formula; space group; method; formation energy [eV per atom]
CoLa₃Sn₃; C2/m; DFT (r2SCAN); -0.7
IrIn2; Fddd; DFT (r2SCAN); -0.3